PdF4 in Fdd2
functional: GW (G₀W₀@r2SCAN)
theoretical smallest direct gap: 3.35 eV
QP weight at the VBM: 0.65
quasiparticle weight at the conduction band minimum: 0.69
theoretical band gap including spin-orbit coupling: 3.35 eV
theoretical spin-orbit-corrected direct band-gap energy: 3.35 eV

HfMo2Al2 in P4/mbm, tetragonal
functional: r²SCAN
mean net atomic charge of Hf from Bader analysis: 1.25 e
mean net atomic charge of Mo from Bader analysis: -1.24 e